Task: estimate the r2SCAN result for ZrTa3C4 [C2/m].
Answer: DOS near EF (about ±0.4 eV) 0.285 states/eV per atom

Q: What does r2SCAN give for Vac_Pt× (next to 4 Mg and 5 Sc) in MgSc3Pt2 [Pmc21] (24-atom supercell, referenced to the pure elements)?
A: The ΔEf is 3.4 eV.

Q: What does r2SCAN give for Sr2Ag4Te3S [Amm2]?
A: The volume per atom is 27 Å3/atom.

Task: estimate the PBEsol result for IrAg2CuAl4(11-20) [P3m1] (6.3 Å thick film) (remark: doubtful: the cells may differ in a second way, such as a distortion that only some of them made, so their differences needn't come from the stated change).
Answer: workfunction 4.6 eV

Task: estimate the HSEsol result for TiIrGe(11-20) [P-6m2] (8.5 Å thick film) (remark: doubtful: it includes the strain energy of another functional's geometry).
Answer: specific surface energy 2.4 J/m2

Q: What does HSE06 give for Br_O (next to 4 La) in pyrochlore lanthanum zirconate (1 in every 28 substituted)?
A: The calculated largest Eg near the Fermi energy is 4.084 eV, the calculated highest occupied to lowest unoccupied eigenvalue gap is 1.290 eV, the total spin magnetic moment of the cell is 1 Bohr magnetons and the max. atomic spin moment ms is 0.079 Bohr magnetons.

Task: estimate the PET-MAD-S 1.6 (machine-learned potential) result for BeCu2Br4(100) [I-42m] (11.2 Å thick film).
Answer: specific surface energy 0.2 J/m2

Task: estimate the HSE06 result for RuIr2Si2(11-20) [P-3m1] (11.9 Å thick film) (remark: doubtful: it includes the strain energy of another functional's geometry).
Answer: specific surface energy 2.4 J/m2

Q: What does MACE-MPA-0 (machine-learned potential) give for RuBiO4 [P21/c]?
A: The volume per atom is 13 Å3/atom.

Task: estimate the LDA result for MgZn3C4N8 [R-3m].
Answer: mh* (harmonic average over directions) 0.720 mₑ and formation energy referenced to the R-3m phases of MgCN2 and ZnCN2 1.106 meV/atom

Task: estimate the r2SCAN result for Si_Ga in MAX-phase niobium gallium carbide (1 in every 8 substituted).
Answer: DOS near EF (about ±0.4 eV) 0.393 states/eV per atom

Task: estimate the r2SCAN result for LiGaS2 [I-42d].
Answer: B0 49 GPa

Q: What does PBEsol give for Y3Ge2Si2(001) [C2/m] (6.7 Å thick film)?
A: The DOS near EF (about ±0.2 eV) is 0.625 states/eV per atom.

Task: estimate the LDA result for Sb substituting for Te in CuHg2GaTe4 [I-42m] (1 in 16) (remark: doubtful: it includes the strain energy of another functional's geometry).
Answer: substitution energy E_sub 0.6 eV

Q: What does PET-OMat-S (machine-learned potential) give for Co3Ga2 [P4/mmm]?
A: The E_form is -0.2 eV per atom.

Q: What does r2SCAN give for Zn3Ga5 [R-3m]?
A: The volume per atom is 17 Å3/atom.

Task: estimate the rVV10 result for Bi_Mo in molybdenum(VI) oxide-II (1 in every 8 substituted).
Answer: total spin magnetic moment of the cell 1 Bohr magnetons and max. atomic spin moment ms 0.772 Bohr magnetons

Task: estimate the GAM result for Hf5TiNi4Zn2 [I4/mmm].
Answer: calculated electronic band gap 0.0 eV

Task: estimate the HSE06 result for HfPdCuIn(110) [F-43m] (9.1 Å thick film).
Answer: DOS near EF (about ±0.2 eV) 0.374 states/eV per atom

Q: What does r2SCAN give for the (100) surface of SrHg2In2 [I4/mmm] (9.1 Å film)?
A: The specific surface energy is 0.6 J/m2.

Q: What does r²SCAN+SOC give for the (10-10) surface of La2Rh3Zn [P63/mmc] (4.8 Å film)?
A: The DOS near EF (about ±0.2 eV) is 0.969 states/eV per atom.

Q: What does PBEsol give for Vac_Ti× (next to 8 Al and 4 Ti) in Ti5TaAl6 [Cmmm] (supercell size: 36 atoms)?
A: The DOS near EF (about ±0.4 eV) is 0.812 states/eV per atom.

Task: estimate the PBEsol result for BiSO(100) [I4/mmm] (7.8 Å thick film).
Answer: electron affinity (EA) 3.8 eV

Q: What does r2SCAN give for V7Fe6(10-11) [R-3m] (11.9 Å thick film) (remark: doubtful)?
A: The net magnetic moment μ is 1.0 μB per atom.